Compound	Space group	Case	Functional	Remark	Result
amorphous Al2O3 with 7.2 F per nm²	-	P atom (bonded to 3 H, and to Al of the surface) of intact adsorbed PH3, coverage 0.90 per nm²	PBEsol ΔSCF on r²SCAN+rVV10 geometries	its lab check passed, but had no case like this; one small patch, and a learned potential made the glass; the surface is metastable, as it has a lower form	P 2p3/2 core ionization energy (relative to the vacuum level of the surface with no adsorbate, calibrated using one experimental peak) 138.32 eV
InGaZnO₄ (amorphous)	-	Ga atom (bonded to 5 O; 3.80 Å from the defect) at an O vacancy holding one H (charge +1; as H on metal; the missing O was bonded to 2 In and 1 Ga; nearest metals Ga at 1.8 Å, In at 2.2 Å, In at 3.0 Å, Ga at 3.7 Å and Ga at 3.7 Å)	LAK on r²SCAN geometries	such values missed their lab check; a learned potential made the glass	NQCC C_Q for Ga-71 13.9 MHz
bare Mo(110)	-	reaction MoO2(acac)2 → C10H13MoO6* + H* (by C-H scission; MoO2(acac)2 = bis(acetylacetonato)dioxomolybdenum) at a full inhibitor layer of butanethiol (bound by BuSH → C4H9S* + ½ H2; 5.9 per nm²), less one molecule per cell,, 1.54 nm² cell	r²SCAN+rVV10	an unconfirmed saddle	Bader charge of the reacting Mo atom at the transition state 0.20 e; Bader charge of the reacting C atom at the transition state -0.15 e; Bader charge of the reacting H atom at the transition state -0.20 e
gas-phase dissociation SnMe2Br2 → SnMeBr2 + CH3	-	-	PBE0-D3(BJ)//ωB97X-D3(BJ)	not checked against measurements	bond dissociation energy D_0 2.75 eV
an isolated pair of neutral S and I atoms	-	lowest electronic state found, relative to the separate atoms	scalar-relativistic r²SCAN	not checked against measurements	pair interaction energy at an interatomic distance of 2 Å -1.346 eV; pair interaction energy at an interatomic distance of 2.2 Å -2.462 eV
amorphous SiO₂ with 4.1 OH per 100 Å² of surface	-	reaction O-[C5H13O2Si]* + HfCl4 → O-HfCl3* + [C5H13O2Si]Cl at a full inhibitor layer of trimethoxy(propyl)silane (bound by Si(nPr)(OMe)3 + H* → SiC5H13O2* + CH4O; 2.8 per nm²), supercell area of 1.45 nm²	optB88-vdW//r²SCAN+rVV10	not checked against measurements; one patch of a glass that a learned potential made; the slab has a lower form	apparent activation energy relative to the separated reactants 1.75 eV; activation energy from the adsorbed state 2.76 eV; reaction energy from the separated reactants to the separated products 0.05 eV
non-crystalline In–Ga–Zn oxide with [In]:[Ga]:[Zn] = 4:2:3	-	O atom (bonded to 2 In, 1 Ga and 1 Zn; 2.83 Å from the defect) at an O vacancy holding two H (charge 0; as two H on metals; the missing O was bonded to 3 In; nearest metals In at 2.0 Å, In at 2.2 Å, In at 2.3 Å, Ga at 3.0 Å and Zn at 3.1 Å)	r²SCAN	such values missed their lab check; a learned potential made the glass	¹⁷O quadrupolar coupling constant C_Q -2.82 MHz; asymmetry parameter of the nuclear quadrupole interaction 0.80
wurtzite GaN with 16.7% Zn and 16.7% Hf on the cation sublattice	-	zero external stress, single Ga₃₂Zn₈Hf₈N₄₈ SQS cell, concerted ferroelectric switching via layered hexagonal geometry	r²SCAN	the same calculation in r2SCAN+rVV10 missed its lab check; real films switch at far lower fields	intrinsic coercive field from the maximum slope of the switching path, forward 24.4 MV/cm; intrinsic coercive field from max. dE/dP along the path, backward switching 25.6 MV/cm
c-Si	-	carbon substitutional adjacent to interstitial carbon (C_Si–Cᵢ), Q = 0 e, point symmetry -42m (D2d)	HSE06 at r²SCAN's lattice	the ground state's spin is unsure	C–C bond length at the defect (64-site supercell, single k-point) 1.425 angstrom
NCCN* → CCN* + N* on Ru(0001)	-	-	optB88-vdW//rev-vdW-DF2	not checked against measurements	reaction energy with each species adsorbed separately -1.44 eV
t-ZrO₂ (110) slab in vacuum (P42/nmc, 6 cation layers)	-	both surfaces with 2 × (2 F in place of one O) per 26 Å² cell each, indexed to a 3.6 Å × 3.6 Å × 5.2 Å cell	r²SCAN+rVV10	not checked against measurements; it may have no barrier to the lower form; only metastable; the k-mesh can miss a band edge	electron affinity (E_vac − bulk EC), higher-E_vac face 3.73 eV; Eea relative to the bulk conduction-band edge (face with the lower vacuum energy) 3.61 eV
gas-phase reaction SiMe3(NHSiMe3) + HF → SiMe2F(NHSiMe3) + CH4	-	-	PBE0-D3(BJ)	-	magnitude of the imaginary frequency at the transition state 832 cm⁻¹; F-H distance of the breaking bond at the TS 1.233 angstrom; Si-C distance of the breaking bond at the TS 2.167 angstrom; dTS(C-H), forming bond 1.293 angstrom; dTS(Si-F), forming bond 2.092 angstrom
orthorhombic NiSi	Pnma	chlorine dopant on a silicon site (Cl_Si)	RPBE	not checked against measurements	relative formation energy of Cl (most stable site = 0) under extreme Ni-rich conditions, at which a native defect forms at no energy cost 0.00 eV; relative formation energy of Cl (most stable site = 0) under extreme Si-rich conditions, at which a native defect forms at no energy cost 0.42 eV; formation energy relative to the most stable Cl site, at the midpoint of the chemical potential range 0.00 eV
reaction Ir(EtCp)(cod)* → Ir(cyclo[C(CHCH3)CHCHCHCH])(cod)* + H* on Ir(111) precovered with 1.2 (EtCp) per nm²	-	1.61 nm² cell, cod: 1,5-cyclooctadiene	optB88-vdW//rev-vdW-DF2	the same calculation in rev-vdW-DF2 missed its lab check on clean surfaces' barriers; the barrier may be too high, as the path starts above the reactants' lowest state	activation energy (Ea) relative to the adsorbed reactant state 1.15 eV
solid Si3O2Cl8 (SMILES Cl[Si](Cl)(Cl)O[Si](Cl)(Cl)O[Si](Cl)(Cl)Cl)	-	molecular crystal, space group Pnma, Z = 4	r²SCAN-D4//rev-vdW-DF2	the same calculation in rev-vdW-DF2 missed its lab check on differences between like compounds; melting and decomposition are ignored; a very soft mode may overstate the entropy and pressure	log10 of the vapor pressure in Pa at 0 °C 1.0; log10 of the vapor pressure in Pa at 25 °C 2.3; log10 of the vapor pressure in Pa at 50 °C 3.4; log10 of the vapor pressure in Pa at 100 °C 5.1; temperature giving 1 Torr saturation vapor pressure over the solid 295 K
the reaction CH3NC* → CH3N* + C* on Al-terminated RuAl(100)	-	-	harmonic transition-state theory on RPBE//rev-vdW-DF2	-	log10 of the forward rate coefficient in s⁻¹ at 200 °C 0.0; log10 of the forward rate coefficient in s⁻¹ at 300 °C 2.3; log10 of the forward rate coefficient in s⁻¹ at 400 °C 4.0; 300 °C reverse rate constant per site at unit coverages, log10(k/s⁻¹) 5.8
monoclinic ordered Sc₀.₁₂₅Al₀.₈₇₅N	Cm	silicon dopant on a nitrogen site (Si_N), ordered-alloy cell, site 2a, Al coordination number 4, mean distance to these Al atoms 1.94 Å, with elemental reference states as the atomic chemical potentials	HSE	not checked against measurements	defect formation energy at mid-gap 7.16 eV; equilibrium charge state for a mid-gap Fermi level 0.00 e; E_f(q = +1, EF = E_VBM) 5.03 eV; E_f(q = 0, EF = E_VBM) 7.16 eV; E_f(q = -1, EF = E_VBM) 9.90 eV
hydroxylated anatase TiO2(001), with 4.7 terminal OH per nm²	-	N atom (in C6H19N2Si, which has no bond to the surface; bonded to 2 C and Si) of reacted SiMe2(NMe2)2 (turned into C6H19N2Si (with H from the slab, with no bond to the surface)), coverage 0.78 per nm²	HSE06 ΔSCF on r²SCAN+rVV10 geometries	its lab check passed, but had no case like this; the real surface's full reconstruction is left out; other products may be lower	N 1s core ionization energy (relative to the vacuum level of the surface with no adsorbate, calibrated using one experimental peak) 404.74 eV
amorphous ternary oxide containing indium and zinc in a mole ratio of 1 to 1	-	O atom (of a hydroxyl; neighbours Zn at 2.14 Å (which has 4 O), In at 2.19 Å (5 O), In at 2.23 Å (6 O); H at 1.022 Å; 1.02 Å from the defect) at interstitial H (charge -1; as a hydroxyl; nearest metals Zn at 2.5 Å, In at 2.6 Å, In at 2.7 Å, Zn at 2.8 Å and In at 2.8 Å)	HSE06 on r²SCAN geometries	such values missed their lab check; a learned potential made the glass; it may ionize in a larger cell; metals trap two of the electrons, and in HSE06 such forms are almost never as stable as charge +1; includes a lasting rearrangement of the glass	¹⁷O quadrupolar coupling constant C_Q -2.64 MHz; asymmetry parameter of the nuclear quadrupole interaction 0.89
polar orthorhombic Hf₀.₅Zr₀.₅O₂(111) thin film (space group Pca2_1) with aluminum (111) top and bottom electrodes shorted together	-	6 cation layers thick, ordered alloy, fcc Al strained to match the film, abrupt interfaces, single domain, polarization relative to cubic fluorite	r²SCAN+rVV10	this method missed its lab check; includes any change in the interface's bonding	ΔφBn on switching P from pointing toward the electrode to pointing away from it -0.07 eV; change in electron Schottky barrier height on polarization reversal, scaled to a thick film (P away from minus toward the electrode) -0.07 eV; eff. screening length -0.010 angstrom
Co 4-mer on monolayer hexagonal BN	-	most favorable adsorption geometry found, cluster unreacted with the surface	r²SCAN+rVV10	this method missed its lab check; the reference is hcp Co, though this method puts fcc lower	per-atom energy with the bulk metal as zero 2.77 eV
amorphous ternary oxide containing indium and gallium in a mole ratio of 1 to 2	-	Ga atom (bonded to 5 O at 1.88 to 1.98 Å), quenched, defect-free, sample ID 2	r²SCAN	such values missed their lab check; a learned potential made the glass	NQCC C_Q for Ga-71 -18.9 MHz; asymmetry parameter of the nuclear quadrupole interaction 0.40
non-crystalline In–Ga–Zn oxide with [In]:[Ga]:[Zn] = 5:1:3	-	O atom (neighbours Ga at 1.87 Å (which has 5 O), In at 2.06 Å (5 O), In at 2.12 Å (5 O); 2.68 Å from the defect) at an O vacancy holding two H (charge 0; as two H on metals; the missing O was bonded to 3 In and 1 Zn; nearest metals In at 1.9 Å, In at 2.5 Å, In at 2.5 Å, Zn at 2.6 Å and In at 3.6 Å)	HSE06 ΔSCF on r²SCAN geometries	not checked against measurements; a learned potential made the glass	O 1s binding energy relative to the average for oxygen in the defect-free film -0.96 eV
cubic Rh	Fm-3m	rhodium vacancy (v_Rh), larger 256-site supercell	GGA-PBEsol	the same calculation in r2SCAN missed its lab check on diffusion in compounds, but not in pure metals	energy of formation 2.03 eV